formula	symmetry	system	method	result	lab value
NaVO3	Cc	-	r2SCAN+rVV10	E_form -2.48 eV atom⁻¹	NaVO3 (C2/c): formation enthalpy -1151 kJ/mol, or -2.3868 eV/atom (298 K)
CuAuGaAlTe₄	I-4, no. 82	-	DFT-r2SCAN	magnetization M 0.00 Bohr magnetons per atom	-
Y3CH	C2/m	-	DFT-r2SCAN	V/N 20.0 Å^3/atom	-
FeVO₄(010) slab	Cmcm, no. 63	-	r2SCAN+U	surface energy γ 0.63 J/m2	-
BeGeP2	I-42d	temperature: 300	DFT-r2SCAN	phonon thermal conductivity along the c axis at room temperature from r2SCAN Boltzmann transport calculations 69.93 W/(m·K); lattice thermal conductivity enhancement on isotopic purification at room temperature (r2SCAN) 19.4 %	-
Ca₂BeSiF₂	P6₃/mmc, no. 194	-	DFT-r2SCAN	V/N 16.3 Å^3/atom	-
Cs₃NaAl₄O₈	P-1, no. 2	temperature: 300	Boltzmann equation in PET-MAD, on a structure that the potential relaxed and DFT didn't	mean ratio of phonon linewidth to phonon frequency at room temperature from the Boltzmann equation with MLIP force constants 9.85 %	-
Ni2Ga2Al	P-3m1	(0001) surface, no spin	DFT-r2SCAN	surface energy γ 1.62 J/m2	-
MoGa₅	I4/m, no. 87	-	DFT-r2SCAN	V/N 18.4 Å^3/atom	-
TmS₂	P4/nmm, no. 129	-	r2SCAN+rVV10, for the best-conducting or the mean polarisation	energy of the lowest-lying plasmon mode for the most conducting or the mean polarization 2.62 eV	-
Ge2TeO6	P-31m	(10-11) surface	r2SCAN+rVV10	E_vac − E_VBM 6.31 eV	-
K6Cu5O6	Cmmm	-	r2SCAN+U	E_form -1.15 eV atom⁻¹	-
CsBaBiUO7	Imma	-	DFT-HSE06	V/N 17.2 Å^3/atom	-
Ga₂Te₃	Imm2, no. 44	-	r2SCAN+rVV10 with independent particles and HSE06's gap	polarization-dependent absorption edge shift 0.80 eV; ε∞ (IPA) 9.32; photovoltaic efficiency limit for an absorber thickness of 500 nm 21.1 %; α at λ = 589 nm 3.24 per μm	-
KSb₂Se₄	P-1, no. 2	-	r2SCAN+rVV10	E_form -0.57 eV atom⁻¹	-
LaCuTeSe	P21/c	-	r2SCAN+rVV10	aa component of the lattice thermal conductivity tensor at room temperature (BTE with r2SCAN force constants) 1.37 W/(m·K); b-axis lattice thermal conductivity at room temperature from the Boltzmann transport equation with r2SCAN 2.42 W/(m·K); phonon thermal conductivity along the c axis at room temperature from r2SCAN Boltzmann transport calculations 1.54 W/(m·K); thermal-conductivity-weighted median phonon mean free path at room temperature from r2SCAN BTE calculations 32.8 nm; isotope-pure κph at room temperature, averaged over directions (BTE, r2SCAN) 1.78 W/(m·K); four-phonon contribution to the total scattering rate of heat-carrying phonons at room temperature (BTE, r2SCAN) 9.5 %	-